PBE predicts that C substituting for N (site 2 of 7) in Y3Sc2Al2N7 (R3m) (1 in 21) (remark: doubtful) has a ΔE_sub of 3.32 eV.
PBEsol gives LiAgNb2Te6 (#12) a ΔEf of -0.44 eV per atom.